Calculated properties

a Sc6Sb5Se(010) slab (space group C2/m, No. 12) (thickness t = 12.2 Å) was studied in r2SCAN+D3(BJ)-ATM, where its density of states within about 0.2 eV of the Fermi level equals 0.389 states/eV per atom.

A (0001)-oriented slab of Sc4Pd2Ag (thickness ≈ 15 Å, indices referred to the ordered cell) was studied in DFT-HSE06, where its density of states within about 0.2 eV of the Fermi level equals 0.680 states/eV per atom.

a Ti2NiAl(100) slab (space group I4/mmm, No. 139) (thickness t = 4.1 Å) was studied in DFT-PBEsol, where its density of states within about 0.2 eV of the Fermi level equals 1.060 states/eV per atom.

A 2D sheet of VSnSSe3 (space group Pm, No. 6) (layer count 2) was studied in r2SCAN+D3(BJ), where its density of states within about 0.2 eV of the Fermi level equals 0.341 states/eV per atom.

BiSb3Te6 (space group Imm2, No. 44) was studied in HISS, where its density of states within about 0.2 eV of the Fermi level equals 0.552 states/eV per atom.

IrRh3 (space group Pmmm, No. 47) was studied in DFT-r2SCAN, where its density of states within about 0.2 eV of the Fermi level equals 1.184 states/eV per atom and its mean Fermi velocity equals 4.555 10⁵ m/s.

Ti2TaMo2 (space group R-3m, No. 166) was studied in SCAN+rVV10, where its density of states within about 0.2 eV of the Fermi level equals 1.109 states/eV per atom.

a Ni4CuSe8(001) slab (space group F-43m, No. 216) (thickness t = 4.9 Å) was studied in DFT-r2SCAN, where its density of states within about 0.2 eV of the Fermi level equals 0.641 states/eV per atom.